First-principles data

TlIn2P3 [I-4m2] by GGA-PBE (remark: doubtful) => elastic stiffness c44 36.31 GPa, Poisson's ratio from the Hill-averaged bulk and shear moduli 0.288, longitudinal wave velocity of the polycrystalline aggregate 4.101 km/s, aggregate shear-wave velocity VS 2.239 km/s, Debye characteristic temperature from elastic data 247.3 K